First-principles data

When tetragonal Ga4MgMn2 (P4/mbm) is calculated with DFT (r2SCAN), the theoretical density is 6.10 g/cm^3, the energy above the lowest-energy combination of other phases is 119 meV/atom, the cohesion energy is 2.87 eV per atom and the density of states at the Fermi energy is 0.51 per eV per atom. We ran DFT (r2SCAN) on NaThAu2Ge2 (P-3m1) and found that its theoretical density is 10.07 g/cm^3, its energy above the lowest-energy combination of other phases is 25 meV/atom, its cohesion energy is 4.15 eV per atom and its density of states at the Fermi energy is 0.66 per eV per atom. As measured, BeTe (F-43m) has a cohesive energy of 661 kJ/mol (heats of formation). As measured, BeTe (zincblende, F-43m) has a density of 5.09 g/cm³ (calculated density). When BeTe (Pm-3n) is calculated with DFT (r2SCAN), the theoretical density is 4.00 g/cm^3, the energy above the lowest-energy combination of other phases is 202 meV/atom and the cohesion energy is 3.30 eV per atom. We ran DFT (PBE) on orthorhombic B2CaCoRu2 (Cmmm) and found that its theoretical density is 7.15 g/cm^3, its energy above the lowest-energy combination of other phases is 16 meV/atom, its cohesion energy is 5.76 eV per atom and its density of states at the Fermi energy is 0.74 per eV per atom.